Calculated properties

Mg4Al3In (R-3m) by DFT (PBE) (remark: doubtful: it includes the strain energy of another functional's geometry) -> excess enthalpy over a mechanical mixture of R-3m MgAl and R-3m MgIn 21.03 meV/atom